First-principles data

| compound | case | theory | remark | ΔE<sub>r</sub> (each adsorbed species calculated separately) [eV] |
|---|---|---|---|---|
| reaction Ru(hfac)2* → Ru(CF3C(O)CC(CF3)O)(hfac)* + H* on Ru(0001) | hfac: hexafluoroacetylacetonate | r²SCAN+rVV10//rev-vdW-DF2 | this method puts whole depositions too far uphill | 0.28 |